Computed values

* pair of neutral Cs and La atoms in vacuum, lowest electronic state identified: scalar-relativistic r2SCAN ε<sub>HOMO</sub>(R = 1.4 Å) -2.97 eV, ε<sub>HOMO</sub>(R = 1.5 Å) -3.35 eV, ε<sub>HOMO</sub>(R = 1.6 Å) -3.50 eV, ε<sub>HOMO</sub>(R = 1.8 Å) -2.65 eV, ε<sub>HOMO</sub>(R = 2 Å) -2.68 eV, ε<sub>HOMO</sub>(R = 2.2 Å) -2.68 eV
* Si(100)-(2×1) passivated with one Cl per dimer atom (two per dimer), etch step (*Si)GeCl3 + *Si-Cl → *Si-*Si + GeCl4(g), where the two that stay were already bonded before the step (GeCl4 leaving, with a neighbour's Cl; once the site has reacted with 2 Cl2; Ge in place of the reacting Si atom), surface area of 1.18 nm² per cell: r2SCAN+rVV10 (remark: this method missed its lab check on desorption; includes the strain of a crowded layer) ΔE to the separated products 0.05 eV
* 4H-SiC, Zr<sub>C</sub> center, Wyckoff 2a site, 4-fold coordinated by Si, mean neighbour distance 1.89 Å: G₀W₀@r2SCAN + r2SCAN relaxation energies (remark: less sure for a partly filled d or f shell; an unsure finite-size correction; the host's gap may be too narrow; not converged with the cell's size; not checked against measurements) (3+/2+) triple donor level above the valence band 0.99 eV
* TiN(100) (clean surface), reaction Hacac → acac* + H* (by O-H scission, with the H going to the surface's N; Hacac = acetylacetone (enol)), A = 1.16 nm² per cell: rev-vdW-DF2//r2SCAN+rVV10 (remark: not checked against measurements) ΔE<sub>r</sub> for forming the adsorbed products from the non-interacting reactants -1.25 eV